Task: estimate the AM05 result for orthorhombic ordered Hf0.5Ti0.5Si2 (Amm2).
Answer: density of states N(E) averaged over approximately EF ± 0.2 eV 0.230 states/eV per atom

Q: What does PBE+D3(BJ) give for HfSnSe4 (C2/m)?
A: The atomic volume is 25.1 A^3/atom.

Q: What does PW91 give for the 4H-copper(0001) surface (6.2 Å slab)?
A: The workfunction is 4.79 eV.
As measured, Cu (Fm-3m) has a work function of 4.65 eV (clean metal electrode).

Task: estimate the LDA result for monoclinic TiZr2Si3O12 (P2) (remark: doubtful).
Answer: hole conductivity effective mass (directional harmonic mean) 2.226 m₀

Task: estimate the r2SCAN result for the (10-10) surface of Sc2InN3 (P-3m1) (11.2 Å film).
Answer: EA 3.28 eV

Q: What does PBE give for trigonal ordered In0.5Ga0.5P0.5Sb0.5 (P3m1) (+2% biaxial strain in the (0001) plane, indexed on the ordered cell)?
A: The lattice parameter a is 4.359 Å and the c is 7.105 Å.

Task: estimate the PBE result for trigonal Al3NbTi2 (P-3m1).
Answer: density of states N(E) averaged over approximately EF ± 0.4 eV 0.674 states/eV per atom

Task: estimate the PBE result for a V_Nb^{0} center in WC-type niobium mononitride (supercell size: 54 atoms).
Answer: density of states N(E) averaged over approximately EF ± 0.4 eV 0.190 states/eV per atom